## indium gallium zinc oxide (R3m), substitutional Na on the In site, ordered model, q = -2
r²SCAN results
separation between the sodium atom and each of its 6 nearest oxygen atoms: 2.35 angstrom
longitudinal force constant Φ_L(Na–O) for the 6 O atoms nearest to Na: 1.0 eV/Å²